hybrid DFT (HSE06) run on Fe5PtPd4 (P4/mmm, No. 123), (101) facet, 10.6 Å film (remark: doubtful: the run may have ended in a false, metastable or unconverged electronic or spin state) finished: net magnetization = 1.8 μB per atom
hybrid DFT (HSE06) run on FrZnBi, (11-20) film, about 9 Å thick, with As for the outermost Bi finished: electron affinity (EA) = 2.2 eV